Calculated properties

## CuCo<sub>2</sub>Nb(110) surface in #225, 10.2 Å film
HSE06 results
calculated band gap: 0.00 eV

## AgAuPt<sub>2</sub>Sc<sub>4</sub>(11-20) surface in #166, 11.7 Å film
r²SCAN+SOC results
density of states within about 0.2 eV of the Fermi level: 0.665 states/eV per atom

## Rb2NaRhCl6 in P-3m1, (10-10) surface, 6.0 Å film
mBEEF results
electron affinity: 3.34 eV

## Zn<sub>6</sub>Ni<sub>5</sub>Ir(010) surface in #65, 12.2 Å film
PBEsol results
surface energy: 1.82 J/m2

## Hf2TiN2 in C2/m
r2SCAN results
density of states within about 0.4 eV of the Fermi level: 0.405 states/eV per atom

## Fe<sub>4</sub>ScSi<sub>2</sub> in #136
PBEsol results
lattice constant a: 6.794 Å
lattice constant c: 3.704 Å
density: 6.302 g/cm³
mean distance to the nearest neighbour: 2.346 Å
shortest distance between two atoms: 2.283 Å
experimental value: a = 6.947, c = 3.796 Å (ZrFe4Si2 type, X-ray diffraction)

## Pd<sub>2</sub>CoFe<sub>2</sub>Ni<sub>2</sub> in #6
TM results
density of states within about 0.4 eV of the Fermi level: 0.992 states/eV per atom
spin polarisation near the Fermi level: -65.25 %
largest spin moment on one atom: 2.801 μB

## Zn<sub>2</sub>SiO<sub>4</sub>-II, substitutional ruthenium on the zinc site (Ru<sub>Zn</sub>), 1 in 16
PBEsol results
calculated gap between filled and empty levels: 0.197 eV

## AuRhNb(110) surface in #107, 9.5 Å film
LDA results
work function: 5.15 eV

## PdTaTiHf(110) surface in #99, 11.4 Å film
mBEEF results
density of states within about 0.2 eV of the Fermi level: 1.086 states/eV per atom

## HfZnMgO<sub>4</sub> in #74, neutral antisite zinc on the magnesium sublattice (Zn<sub>Mg</sub>), 28-atom cell, from the pure elements
optB88-vdW results
remark: doubtful: it includes the strain energy of another functional's geometry
formation energy: 3.01 eV

## IrTi<sub>4</sub>Zr(010) surface in #12, 9.0 Å film
LDA results
density of states within about 0.2 eV of the Fermi level: 1.385 states/eV per atom